Formula  Symmetry  Case  Functional  Remark  ¹⁸³W isotropic hyperfine coupling constant [MHz]
alpha-aluminum(III) oxide  R-3c  W at an interstitial site (W_i), charge +2, spin 1, about S6 symmetry, nucleus: W with 6 O at 2.08 Å and 2 Al at 2.31 Å, part of the defect and with the most spin  HSE06 hybrid DFT  transition-metal guests' couplings missed their lab check; much of the isotropic part may be the PAW potential's error; the PAW potential made test molecules' isotropic parts too large; the orbital term is left out, and may be large; the isotropic part lacks core polarization; in a test radical the isotropic part was over 25% off the all-electron value  -200
wurtzite gallium mononitride  P63mc  W at an interstitial site (W_i), charge +2, spin 1, about Cs symmetry, nucleus: W with 4 N at 1.96 to 2.54 Å and 1 Ga at 2.38 Å, part of the defect and with the most spin  DD-PBE0 on HSE06 geometries  transition-metal guests' couplings missed their lab check; much of the isotropic part may be the PAW potential's error; the PAW potential made test molecules' isotropic parts too large; the orbital term is left out, and may be large; the isotropic part lacks core polarization  125
monoclinic hafnium(IV) oxide  P21/c  Sr–W defect pair (SrHf–WHf), charge -1, spin 1/2, about C1 symmetry, nucleus: W with 7 O at 1.88 to 2.23 Å, part of the defect and with the most spin  DD-PBE0 on HSE06 geometries  transition-metal guests' couplings missed their lab check; much of the isotropic part may be the PAW potential's error; the PAW potential made test molecules' isotropic parts too large; the orbital term is left out, and may be large; the isotropic part lacks core polarization  -197
antiferrodistortive strontium titanium trioxide  -  W-on-Ti substitution (WTi), charge +1, spin 1/2, about C1 symmetry, nucleus: W with 6 O at 1.88 to 1.97 Å, part of the defect and with the most spin  DD-PBE0 on HSE06 geometries  transition-metal guests' couplings missed their lab check; much of the isotropic part may be the PAW potential's error; the PAW potential made test molecules' isotropic parts too large; some of the distortion may be the host's own; the orbital term is left out, and may be large; the isotropic part lacks core polarization  -98.1